Q: What does HISS give for C on O's site in monoclinic HfO2 in P21/c (on the O site with 3 Hf neighbours at a mean 2.08 Å, net spin 1 μB at charge +1 and 0 μB at charge 0, in a metastable form at charge 0) (remark: it has rearranged away from the named sites; one charge is never the lowest (negative U); the carrier changes its orbital on the way; the host also self-traps holes; from an extrapolated curve; such barriers missed their lab check, and real ones can be far lower)?
A: The classical capture barrier from the configuration-coordinate curves (hole capture at charge 0) is 1.87 eV.

Task: estimate the PBE0-D3(BJ) result for the gas-phase reaction As(OEt)3 + NH3 → As(NH2)(OEt)2 + EtOH (remark: not checked against measurements).
Answer: reaction enthalpy at 298 K 25.1 kJ/mol and reaction entropy at 298 K and 1 bar 21 J/(mol K)

Q: What does r2SCAN + Boltzmann transport with a constant relaxation time give for SnNi$_2$Li in No. 225 (r²SCAN geometry) (remark: this method missed its lab check on Hall coefficients for a constant mean free path; the lattice has imaginary phonons at 295 K in one or more functionals)?
A: The ordinary weak-field Hall coefficient at 295 K (negative if electron-like) is 0.385 ×10⁻¹⁰ m³/C.

Task: estimate the HSE06 result for indium and tantalum co-doped tetragonal-phase HfO$_2$ (P42/nmc), at 3.12% and 3.12% of cation sites, respectively (relaxed lattice parameters and positions (zero stress), one Hf$_{30}$InTaO$_{64}$ SQS, no configurational averaging) (remark: not checked against measurements; the tetragonal cell is distorted, and is tetragonal only on average).
Answer: shortest edge of the pseudocubic cell 5.066 Å, middle edge of the pseudocubic cell 5.093 Å and longest edge of the pseudocubic cell 5.193 Å

Q: What does r2SCAN ΔSCF on r2SCAN+rVV10 geometries give for a surface Ru atom (bonded to 6 Al and 4 Ru, and to O of the adsorbate; level with the adsorbate-free surface's top heavy atom; one of 4 alike) beside reacted O3 (split into 3 × O (on Al and Ru)) on bare RuAl(110) (coverage 1.00 per nm²) (remark: its lab check passed, but had no case like this; its calibration, in a metal, may not carry over; other products may be lower)?
A: The core-level Ru 3d5/2 binding energy (from the Fermi level, calibrated to one measured line) is 279.01 eV.

Q: What does RPBE//rev-vdW-DF2 give for NO adsorbed on Ni/Si-terminated NiSi(111) (supercell area of 1.16 nm²) (remark: not checked against measurements; the surface itself rearranges; at best metastable in rev-vdW-DF2)?
A: The mean adsorption energy per adsorbate (negative if bound) (10.4 per nm²) is -1.11 eV.

Task: estimate the optB88-vdW//rev-vdW-DF2 result for decomposition of adsorbed CH$_2$NH to adsorbed CH$_2$ and adsorbed NH on N/Ti-terminated TiN(100) (remark: the same calculation in rev-vdW-DF2 missed its lab check; the barrier may be too low, as DFT didn't follow the whole path).
Answer: activation barrier from the adsorbed reactant 1.69 eV and energy of the transition state relative to the gas-phase reactant 0.59 eV

Q: What does r2SCAN+rVV10 give for the reaction SiMe3(NEt2) → SiMe3* + NEt2* (SiMe3(NEt2) = (diethylamino)trimethylsilane) on amorphous Al$_2$O$_3$ film surface with an areal OH density of 7.2/nm² (surface cell area 1.11 nm²) (remark: not checked against measurements; one patch of a glass that a learned potential made; the slab has a lower form)?
A: The reaction energy (from the separated reactants to the adsorbed products, with the surface annealed) is -0.98 eV.

Task: estimate the HSE06 + Boltzmann transport with a constant relaxation time result for B1 BiLa (r²SCAN geometry) (remark: the same calculation in r2SCAN missed its lab check on Hall coefficients for a constant mean free path; without dispersion, so weakly bound layers or chains may lie too far apart; its Fermi surface is small, so slight doping could change this greatly; the mean Hall coefficient's sign depends on the scattering that is assumed).
Answer: ordinary weak-field Hall coefficient at 295 K (negative if electron-like) -34.8 ×10⁻¹⁰ m³/C

Q: What does rev-vdW-DF2//r2SCAN+rVV10 give for the reaction aniline → NHPh* + H* (dissociative adsorption) on bare Co(0001) surface (0.84 nm² supercell) (remark: r2SCAN+rVV10 missed its lab check on barriers)?
A: The activation barrier (from the adsorbed state) is 0.84 eV, the transition-state energy (relative to the separated reactants) is -0.98 eV, the reverse barrier is 0.44 eV and the overall barrier (largest rise from any state to a later one) is 0.84 eV.

Q: What does transition-state theory on rev-vdW-DF2//r2SCAN+rVV10 give for the reaction O-H* + Hf(MeCp)2Me(OMe) → O-Hf(MeCp)2Me* + MeOH (Hf(MeCp)2Me(OMe) = methoxo(methyl)bis(methylcyclopentadienyl)hafnium) on hydroxylated monoclinic ZrO2(-111), with 4.5 bridging OH per nm² (1.33 nm² cell, gas at 10 Pa) (remark: this method missed its lab check on sticking probabilities; a lower path may exist)?
A: The log10 of the reverse rate constant in s⁻¹ (250 °C) is 5.9 and the log10 of the reaction probability per collision (250 °C) is -2.0.

Q: What does ωB97M-V/SMD//B3LYP-D4 give for the first transition state in the aqueous cleavage of the Si-O bond of SiF3-OSi(OH)3 (a cluster model of SiO2) by NH3 (3 further explicit waters, etchant at 1 mol/L, associative path; at this point: Si-N forms)?
A: The Si-O Wiberg bond order (bond to the leaving group) is 0.80, the intrinsic atomic orbital charge on the central Si is 2.12 e, the intrinsic atomic orbital charge on the leaving O is -1.02 e and the Si-N Wiberg bond order (forming bond) is 0.07.